[MS-PBEl] MoWTi2Si4 (Pmm2) (remark: doubtful: it includes the strain energy of another functional's geometry): formation energy = -0.27 eV per atom
[DFT-LDA] BaZrAs2O8 (C2/m) (remark: doubtful: it includes the strain energy of another functional's geometry): formation energy = -2.42 eV per atom
[PET-MAD-S 1.6 (machine-learned potential)] LaAuGa2 (R-3m): formation energy = -0.74 eV per atom
[r2SCAN meta-GGA] CdHg3Se3Te (R3m): formation energy = -0.35 eV per atom
[HSE06 hybrid DFT] LiAgF2 (R-3m): formation energy = -2.04 eV per atom
[BLYP] LaCuZnAl2 (I-4m2): formation energy = -0.46 eV per atom
[r2SCAN meta-GGA] InAlSe3 (R3c): formation energy = -0.76 eV per atom
[DFT (PBEsol)] TiAgCuSn (F-43m): formation energy = 0.01 eV per atom
[DFT-LDA] ordered Sn0.625Si0.375 (Pm) (remark: doubtful: it includes the strain energy of another functional's geometry): formation energy = 0.15 eV per atom
[r2SCAN meta-GGA] Ba2BiSbO6 (R-3): formation energy = -2.24 eV per atom
[r2SCAN meta-GGA] La2Sn3SiSb2 (Fmmm): formation energy = -0.48 eV per atom
[DFT (PBEsol)] Ni2In-type CaF2 (P63/mmc): formation energy = -3.76 eV per atom [experiment: CaF2 (fluorite, Fm-3m): formation enthalpy = -1219.6 kJ/mol (298 K)]
[HSE06 hybrid DFT] Al4Ga (I4/m): formation energy = 0.03 eV per atom
[HSE06 hybrid DFT] hR24-WB3 (remark: doubtful: it includes the strain energy of another functional's geometry): formation energy = -0.31 eV per atom
[HSE06 hybrid DFT] CsKGeCl6 (F-43m): formation energy = -1.48 eV per atom
[DFT (PBEsol)] CaMgC3 (Pmn21): formation energy = 0.04 eV per atom